First-principles data

With r²SCAN, we obtain for a neutral interstitial hydrogen atom in tetragonal indium arsenide (InAs) [P4_2/mnm, tetragonal] (32-site supercell, μ_In at the In-rich limit) (remark: doubtful) a formation energy E_f of 1.19 eV.
Calculations on a neutral molybdenum vacancy (site 1 of 2) in monoclinic TaW3Mo2N6 [Cm, monoclinic] (36-site supercell, all Δμ = 0 relative to the elemental phases) with r²SCAN yield a formation energy E_f of -2.23 eV.
With PBEsol, we obtain for a neutral gallium vacancy in cubic BaPtGa [P2_13, cubic] (24-site supercell, all Δμ = 0 relative to the elemental phases) a formation energy E_f of 2.13 eV.
With HSE06, we obtain for a neutral copper vacancy (next to 2 Co, 3 Cu and 7 Ni) in monoclinic CoNi4Cu3 [P2/m, monoclinic] (32-site supercell, all Δμ = 0 relative to the elemental phases) (remark: doubtful: it includes the strain energy of another functional's geometry) a formation energy E_f of -0.10 eV.
Calculations on a neutral tellurium vacancy (next to 6 Ba) in trigonal Ba2SnTe3 [P-3m1, trigonal] (24-site supercell, all Δμ = 0 relative to the elemental phases) with r²SCAN yield a formation energy E_f of 4.54 eV.
With PBEsol, we obtain for a neutral indium vacancy (site 1 of 4) in monoclinic In4Ga2P5As [Cm, monoclinic] (36-site supercell, all Δμ = 0 relative to the elemental phases) (remark: doubtful) a formation energy E_f of 3.41 eV.
Calculations on a neutral nitrogen vacancy (next to 3 Nb and 3 Zr) in hexagonal HfZrNbN3 [P-6m2, hexagonal] (48-site supercell, all Δμ = 0 relative to the elemental phases) with r²SCAN yield a formation energy E_f of 3.46 eV.
Calculations on a neutral selenium vacancy (site 5 of 5) in monoclinic Cd3Zn3Se5Te [Cm, monoclinic] (36-site supercell, all Δμ = 0 relative to the elemental phases) with HSE06 (remark: doubtful: it includes the strain energy of another functional's geometry) yield a formation energy E_f of 2.73 eV.
With PBEsol, we obtain for a neutral nickel-on-copper antisite defect in trigonal Ni7Cu2 [P-31m, trigonal] (27-site supercell, μ_Ni at the Ni-rich limit) a formation energy E_f of 0.06 eV.
Calculations on a neutral O interstitial in MnSn4 [Fmmm] (30-atom cell, Mn-rich) with PBEsol (remark: doubtful: a reported test of magnetic order or of stability may not show what is said of it) yield a formation energy E_f of -0.82 eV.
Calculations on a neutral Zn vacancy in Zr3Pd2Zn [P4mm] (24-atom cell, from the pure elements) with r2SCAN+SOC yield a formation energy E_f of 1.60 eV.
With rev-vdW-DF2, we obtain for a neutral indium vacancy (next to 1 Ga, 4 In and 7 Mg) in triclinic ordered Mg2In2.5Ga0.5 [P-1, triclinic] (30-site supercell, all Δμ = 0 relative to the elemental phases) (remark: doubtful: it includes the strain energy of another functional's geometry) a formation energy E_f of 0.42 eV.
Calculations on the neutral cobalt self-interstitial in tetragonal UCoGa5 [P4/mmm, tetragonal] (28-site supercell, all Δμ = 0 relative to the elemental phases) with PET-OMat-S (machine-learned potential) yield a formation energy E_f of 0.72 eV.
Calculations on a neutral As interstitial in In4Ga3As4Sb3 [Cm] (42-atom cell, from the pure elements) with HSE06 (remark: doubtful: it includes the strain energy of another functional's geometry) yield a formation energy E_f of 2.96 eV.
With HSE06, we obtain for a neutral Bi vacancy (site 1 of 2) in CsRbCa2Bi2 [P4mm] (24-atom cell, from the pure elements) (remark: doubtful: it includes the strain energy of another functional's geometry) a formation energy E_f of 3.65 eV.
With HSE06, we obtain for a neutral oxygen vacancy (site 2 of 2) in rhombohedral yttrium scandate (YScO3) [R3, rhombohedral] (30-site supercell, all Δμ = 0 relative to the elemental phases) a formation energy E_f of 6.72 eV.
With r2SCAN-L, we obtain for a neutral gold vacancy (site 4 of 5) in triclinic Au5Ag2In6Sb2 [P1, triclinic] (30-site supercell, all Δμ = 0 relative to the elemental phases) (remark: doubtful: it includes the strain energy of another functional's geometry) a formation energy E_f of 0.31 eV.
Calculations on a neutral Si-on-Ge antisite (site 3 of 7) in Ge7SiC4 [P3m1] (36-atom cell, from the pure elements) with r²SCAN yield a formation energy E_f of -0.64 eV.
Calculations on a neutral O interstitial in SrAl [Cmcm] (32-atom cell, Al-rich) with SevenNet-l3i5 (machine-learned potential) yield a formation energy E_f of -4.69 eV.
With r²SCAN, we obtain for a neutral Mn vacancy in SrMnNiGe2 [I-4m2] (25-atom cell, from the pure elements) a formation energy E_f of 1.01 eV.
Calculations on a neutral interstitial fluorine atom in tetragonal ordered Sc0.5In0.5N [P-4m2, tetragonal] (32-site supercell, all Δμ = 0 relative to the elemental phases) with OFR2 (remark: doubtful: it includes the strain energy of another functional's geometry) yield a formation energy E_f of -1.07 eV.
Calculations on a neutral B interstitial in Y8GaSb3Te4 [R-3m] (32-atom cell, from the pure elements) with SOGGA (remark: doubtful: it includes the strain energy of another functional's geometry) yield a formation energy E_f of 1.73 eV.
With PET-OMat-S (machine-learned potential), we obtain for a neutral sulfur-on-tellurium antisite defect in orthorhombic Zn3S2Te [Imm2, orthorhombic] (30-site supercell, all Δμ = 0 relative to the elemental phases) a formation energy E_f of -0.71 eV.
With r²SCAN, we obtain for the neutral calcium self-interstitial in tetragonal Ca5SbP2 [I4/mcm, tetragonal] (32-site supercell, all Δμ = 0 relative to the elemental phases) a formation energy E_f of 2.35 eV.
With HSE06, we obtain for a neutral Ni vacancy in ScNi2Zn [P4/mmm] (32-atom cell, from the pure elements) (remark: doubtful: it includes the strain energy of another functional's geometry) a formation energy E_f of 1.16 eV.
With PET-OMat-S (machine-learned potential), we obtain for a neutral titanium-on-aluminum antisite defect in rhombohedral Ti2TaRu4Al [R3m, rhombohedral] (32-site supercell, all Δμ = 0 relative to the elemental phases) a formation energy E_f of 0.65 eV.
With PBEsol, we obtain for a neutral lanthanum-on-indium antisite defect (site 1 of 2) in rhombohedral CsLaIn2Br6 [R3, rhombohedral] (40-site supercell, all Δμ = 0 relative to the elemental phases) a formation energy E_f of -0.64 eV.
Calculations on a neutral indium vacancy (site 5 of 6) in monoclinic In6NPAs4 [Pm, monoclinic] (24-site supercell, all Δμ = 0 relative to the elemental phases) with r²SCAN yield a formation energy E_f of 3.05 eV.
With r²SCAN, we obtain for a neutral tantalum vacancy in orthorhombic tantalum pentoxide (Ta2O5) [Cmcm, orthorhombic] (42-site supercell, μ_O at the O-rich limit) a formation energy E_f of 4.97 eV.
With GAM, we obtain for a neutral Zn vacancy in a sheet of YZnPS (32-atom cell, from the pure elements) a formation energy E_f of 1.86 eV.
With r²SCAN, we obtain for a neutral nickel vacancy in cubic Mo7Ni [Im-3m, cubic] (32-site supercell, μ_Mo at the Mo-rich limit) a formation energy E_f of 3.15 eV.
Calculations on the neutral rubidium self-interstitial in orthorhombic Rb2ZnGe [Cmcm, orthorhombic] (32-site supercell, all Δμ = 0 relative to the elemental phases) with r²SCAN yield a formation energy E_f of 1.98 eV.